DFT results

Within HSE06-D3(BJ)//r2SCAN+rVV10, the reaction SnH4(g) → SnH3* + H* (dissociative adsorption) at two top atoms that surface each other across a trough (bare Si and bare Si) on otherwise hydrogen-terminated Si(110) surface (periodic surface cell, 1.25 nm²) (remark: not checked against measurements) is found to have an adsorption energy before reaction (negative if bound) of -0.37 eV and a reaction energy from separated reactants to product of -2.88 eV.

The etch step (*O)2SiF(OH) + H2O(g) → (*O)SiF(OH)2 + *OH (H2O breaking the Si-O back bond) on α-quartz SiO2(0001) with 9.7 geminal silanols per nm² (1.44 nm² cell) was studied in RPBE//r2SCAN+rVV10 (remark: not checked against measurements), where its adsorption energy before reaction (negative if bound) equals -0.21 eV, its reaction energy relative to the separated reactants equals 0.49 eV and its ΔE (separated reactants → product, best site) equals 0.25 eV.